Simulation summary

DFT-LDA gives polar Pca2₁ ZrO$_2$ containing Sr on 3.12% of cation sites together with compensating O-site vacancies on 1.56% of O sites ((111)-oriented film at -3% epitaxial strain, biaxial, one Zr$_{31}$SrO$_{63}$ special quasirandom structure, uniform switching through the Pbcm phase, oxygen ions passing through the cation planes) (remark: not checked against measurements) a switching barrier E$_b$ of 102.6 meV per formula unit, an energy of the polarization-reversed state with respect to the starting state, for a fixed dopant arrangement of -2.8 meV per formula unit and a spontaneous polarisation along c, taken as half the switched charge of 62.0 μC cm⁻².